We ran r²SCAN+rVV10 on TcCCl7 [Cc] and found that its density is 2.75 g/cc, its energy relative to competing phases is 42 meV atom⁻¹ and its cohesive energy Ec is 3.29 eV atom⁻¹.
When Cr7Ge [P4/nmm] is calculated with r²SCAN, the ΔHf is 0.0 eV atom⁻¹.
When Zn3Ge3N4 [P1] is calculated with r²SCAN, the average volume per atom is 13 A^3/atom.
When RuZnAg2O4 [P2_1/m] is calculated with r²SCAN, the ΔHf is -0.9 eV atom⁻¹.
When Li3Ta4S8 [P-3m1] is calculated with r²SCAN+rVV10, the density is 6.81 g/cc, the cohesive energy Ec is 5.61 eV atom⁻¹ and the N(EF) is 0.174 per eV per atom.
When a (112) slab of SnHf2O2 [I4/mmm] is calculated with r²SCAN, the E_surf is 1.2 J/m2.
When Cu2ZnFeAl3Te8 [Cmm2] is calculated with r²SCAN+rVV10, the density is 5.28 g/cc, the energy relative to competing phases is 32 meV atom⁻¹ and the cohesive energy Ec is 3.43 eV atom⁻¹.
When MoWN4 [P2_1] is calculated with r²SCAN, the net magnetization is 0.0 μB/atom.